Computed values

Q: What does r2SCAN ΔSCF on r2SCAN+rVV10 geometries give for an I atom (in I3Ti; bonded to Ti; accepting an H bond from O; one of 3 alike) of the adsorbed product of the step O-H* + TiI4 → O-TiI3* + HI on hydroxyl-covered anatase TiO₂(001) with a terminal OH density of 4.7 × 10¹⁴ cm⁻² (0.78 nm⁻² coverage) (remark: its lab check passed, but had no case like this; the real surface's full reconstruction is left out; the product may have lower forms)?
A: The core-level I 3d5/2 binding energy (from the vacuum level of the adsorbate-free surface, calibrated to one measured line) is 624.37 eV.

Task: estimate the HSE06 ΔSCF on r2SCAN+rVV10 geometries result for an I atom (bonded to Si of the surface) of reacted SiH2I2 (split into H2ISi (on Ge) and I (on Si)) on dimer-reconstructed Si₀.₅Ge₀.₅(100) bearing OH on Si and H on Ge in all dimers, in an alternating left-right pattern along the row (0.82 nm⁻² coverage) (remark: its lab check passed, but had no case like this; one random arrangement of the alloy; other products may be lower).
Answer: core-level I 3d5/2 binding energy (from the vacuum level of the adsorbate-free surface, calibrated to one measured line) 624.26 eV

Task: estimate the RPBE ΔSCF on r2SCAN+rVV10 geometries result for an I atom (bonded to Ti, and to Si of the surface) of intact adsorbed TiI4 on adsorbate-free (111) surface of CoSi₂ with Si/Co/Si as its top three atomic layers (0.91 nm⁻² coverage) (remark: its lab check passed, but had no case like this; partly dissociated, with a bond stretched by over 18%; at best metastable, as a reacted form is lower).
Answer: core-level I 3d5/2 binding energy (from the Fermi level, calibrated to one measured line) 619.45 eV

Task: estimate the r2SCAN ΔSCF on r2SCAN+rVV10 geometries result for an I atom (bonded to Ti) of intact adsorbed TiI4 on hydroxylated monoclinic HfO₂(-111) surface (2.3 terminal OH/nm², 2.3 bridging OH/nm²) (0.76 nm⁻² coverage) (remark: its lab check passed, but had no case like this; a bond of the surface opens).
Answer: core-level I 3d5/2 binding energy (from the vacuum level of the adsorbate-free surface, calibrated to one measured line) 624.56 eV

Task: estimate the RPBE ΔSCF on r2SCAN+rVV10 geometries result for an I atom (bonded to 3 Mo of the surface) of reacted TiI4 (split into I3Ti (on Mo) and I (on Mo)) on clean Mo(110) (0.89 nm⁻² coverage) (remark: its lab check passed, but had no case like this; other products may be lower).
Answer: core-level I 3d5/2 binding energy (from the Fermi level, calibrated to one measured line) 620.23 eV

Task: estimate the RPBE ΔSCF on r2SCAN+rVV10 geometries result for an I atom (in I3Si; bonded to Si) of reacted SiI4 (split into I3Si (on Ti) and I (on Ti)) on TiN(100) (clean surface) (0.86 nm⁻² coverage) (remark: its lab check passed, but had no case like this; other products may be lower; a charge-transfer final state, so the main line may lie higher).
Answer: core-level I 3d5/2 binding energy (from the Fermi level, calibrated to one measured line) 620.14 eV

Q: What does HSE06 ΔSCF on r2SCAN+rVV10 geometries give for an I atom (bonded to 2 Zr of the surface) of reacted TiI4 (split into I3Ti (on O and Zr) and I (on Zr)) on pristine monoclinic ZrO₂(-111) (0.75 nm⁻² coverage) (remark: its lab check passed, but had no case like this; other products may be lower)?
A: The core-level I 3d5/2 binding energy (from the vacuum level of the adsorbate-free surface, calibrated to one measured line) is 623.92 eV.